MACE-MPA-0 (machine-learned potential) predicts that NbIrCoCu in F-43m has a lowest q = 0 optical phonon frequency ν$_{opt}$ (minus sign if imaginary) of 159.9 cm-1.